AlH3(N(CH3)3)* → AlH3* + N(CH3)3* on Mo(110) precovered with 8.0 Cl per nm², 1.12 nm² cell by r²SCAN+rVV10//rev-vdW-DF2 (remark: the same calculation in rev-vdW-DF2 missed its lab check on clean surfaces' barriers; the barrier may be too high, as the path starts above the reactants' lowest state; the layer rearranges into a higher form than its reference, and a lower one may exist; the clean surface was searched harder than the layer; only an estimate, as no saddle converged) -> difference in gas-referenced transition-state energy between the covered and clean surfaces (covered − clean) 2.83 eV
elementary step HI* → H* + I* on O/Ru(0001) (O precoverage 11.8 nm⁻²), 1.02 nm² cell by r²SCAN+rVV10//rev-vdW-DF2 (remark: the same calculation in rev-vdW-DF2 missed its lab check on clean surfaces' barriers; the clean surface's value is doubtful; the saddle is mainly another motion than the bond's breaking) -> difference in gas-referenced transition-state energy between the covered and clean surfaces (covered − clean) 0.43 eV
reaction Rh(hfac)(CO)2* → Rh(CO)2* + hfac* on Rh(211) precovered with 11.2 B per nm², 1.78 nm² cell, hfac: hexafluoroacetylacetonate by r²SCAN+rVV10//rev-vdW-DF2 (remark: the same calculation in rev-vdW-DF2 missed its lab check on clean surfaces' barriers; the surface itself rearranges; DFT didn't follow the whole path; the slab's lower magnetic state isn't used; it binds differently on the clean surface; the clean surface's value is doubtful) -> difference in gas-referenced transition-state energy between the covered and clean surfaces (covered − clean) 1.00 eV
formation of CH3C(CH3)OH* and H* from CH3CH(CH3)OH* on the Ir(111) slab with Cp preadsorbed at a surface density of 1.9 nm⁻², 1.61 nm² cell by r²SCAN+rVV10//rev-vdW-DF2 (remark: the same calculation in rev-vdW-DF2 missed its lab check on clean surfaces' barriers; the layer has a lower arrangement that the search missed; it binds differently on the clean surface; the clean surface's cell may differ in width) -> difference in gas-referenced transition-state energy between the covered and clean surfaces (covered − clean) 0.16 eV